Computed values

Crystal; Space group; System; Theory; Remark; Result
V3Ti(010); Cmcm; 8.6 Å film; LDA; -; average DOS within approximately ±0.2 eV of the Fermi level 1.629 states/eV per atom
La2MgP2; -; slab cut parallel to the (100) plane, about 12 Å thick (on the ordered crystal's own axes); PBEsol; -; average DOS within approximately ±0.2 eV of the Fermi level 0.460 states/eV per atom
AgAuTa; -; slab cut parallel to the (110) plane, about 8 Å thick, with Mg for the outermost Ag; r²SCAN; -; average DOS within approximately ±0.2 eV of the Fermi level 0.446 states/eV per atom
CuAl4; R-3m; (10-11) surface, 4.9 Å film; HISS; doubtful; average DOS within approximately ±0.2 eV of the Fermi level 0.232 states/eV per atom
GaRuV(110); I4mm; 10.6 Å film; r²SCAN+SOC; -; average DOS within approximately ±0.2 eV of the Fermi level 0.690 states/eV per atom
Mn2ZrB2(100); I4/mmm; 6.7 Å film; PBEsol; -; "average DOS within approximately ±0.2 eV of the Fermi level 0.782 states/eV per atom; degree of spin polarisation around EF 14.72 %; largest on-site spin moment 2.478 μ_B"
Sc4FeBi; C2/c; (001) surface, 7.7 Å film; PBEsol; -; average DOS within approximately ±0.2 eV of the Fermi level 1.033 states/eV per atom
AlIn2La6; P-62m; -; r²SCAN+SOC; -; average DOS within approximately ±0.2 eV of the Fermi level 1.245 states/eV per atom
AlCo3(110); Fm-3m; 5.9 Å film; HSE06; doubtful: the cells may be in different spin or electronic states, so their differences needn't come from the stated change; "average DOS within approximately ±0.2 eV of the Fermi level 0.269 states/eV per atom; degree of spin polarisation around EF 19.03 %; largest on-site spin moment 2.227 μ_B"
Cu7Pt3(010); C2/m; 3.7 Å film; HSE06; -; average DOS within approximately ±0.2 eV of the Fermi level 0.268 states/eV per atom
Au4Ta(110); I4/mmm; 8.2 Å film; LDA; -; average DOS within approximately ±0.2 eV of the Fermi level 0.639 states/eV per atom
Pd8Te; -; slab cut parallel to the (110) plane, about 12 Å thick; vdW-DF2; -; average DOS within approximately ±0.2 eV of the Fermi level 1.069 states/eV per atom
Ta2CN(11-20); P-6m2; 6.0 Å film; LDA; -; average DOS within approximately ±0.2 eV of the Fermi level 0.616 states/eV per atom
Sn3Ni3Au; Cm; -; PBEsol; -; "average DOS within approximately ±0.2 eV of the Fermi level 0.460 states/eV per atom; Voigt–Reuss–Hill shear modulus 40.56 GPa; Young's modulus (Voigt–Reuss–Hill average) 109.4 GPa; Hill-averaged Poisson ratio 0.349; longitudinal wave velocity of the polycrystalline aggregate 4.136 km s⁻¹; speed of sound (shear waves, polycrystal) 1.992 km s⁻¹"
InZn3Ca4(100); I4/mmm; 10.4 Å film; PBEsol; doubtful; average DOS within approximately ±0.2 eV of the Fermi level 0.610 states/eV per atom
Ag4Pd2Ba(100); I4/mmm; 10.5 Å film; LDA; -; average DOS within approximately ±0.2 eV of the Fermi level 0.346 states/eV per atom